Computed values

Task: estimate the r2SCAN+rVV10 result for a surface Si atom (bonded to 4 O, and to O of the adsorbate; 1.5 Å below the adsorbate-free surface's top heavy atom) beside intact adsorbed BuPO3H2 on SiO$_{2}$ (amorphous, dried, strained and exposed Si, free OH: 1.4/nm²) (coverage = 0.69/nm2) (remark: one small patch, and a learned potential made the glass; the surface is metastable, as it has a lower form; at best metastable, as a reacted form is lower).
Answer: shortest bond length Si-O 1.71 Å, longest bond length Si-O 1.82 Å and bond length Si-O (to the adsorbate) 1.74 Å